[hybrid DFT (HSE06)] In3Al3N2As4 (P3m1, no. 156) (remark: doubtful: it includes the strain energy of another functional's geometry): formation energy = -0.19 eV per atom
[MACE-MPA-0 (machine-learned potential)] Co3Ir3Al5Ge (Cmm2, no. 35): formation energy = -0.65 eV per atom
[PET-OMat-S (machine-learned potential)] Ta3VRh2 (Fmm2): formation energy = -0.21 eV per atom
[hybrid DFT (HSE06)] ScAgGe2 (P4/nmm): formation energy = -0.34 eV per atom
[MS-PBEl] AgKIn2O2 (Cm, no. 8) (remark: doubtful: it includes the strain energy of another functional's geometry): formation energy = -0.84 eV per atom
[DFT (PBEsol)] Ti2TaOs (P4/mmm): formation energy = -0.35 eV per atom
[r²SCAN+rVV10] CaV2In4 (I4/mmm, no. 139) (remark: not the ground state): formation energy = -0.15 eV per atom
[DFT (PBEsol)] SrNiAgSi (R3m): formation energy = -0.31 eV per atom
[GAM] Ca2Ti2S3O3 (Fmm2, no. 42) (remark: doubtful: it includes the strain energy of another functional's geometry): formation energy = -1.87 eV per atom
[DFT (r2SCAN)] ScInTeS5 (P1, no. 1) (remark: doubtful: it includes the strain energy of another functional's geometry): formation energy = -0.81 eV per atom
[SCAN+rVV10] CaGaAsO (P63mc, no. 186) (remark: doubtful: it includes the strain energy of another functional's geometry): formation energy = -1.79 eV per atom
[DFT (PBE)] Tm3Mn3B (I41/amd, no. 141): formation energy = 0.09 eV per atom